Computed values

When Hg6STe5 (space group P-4m2) is calculated with PET-MAD-S 1.6 (machine-learned potential) (remark: without LO-TO splitting), the highest phonon wavenumber at q = 0 (without LO–TO splitting) is 203 1/cm.

When TiGe (space group Fm-3m) is calculated with RPBE, the formation energy per atom is -0.41 eV/atom.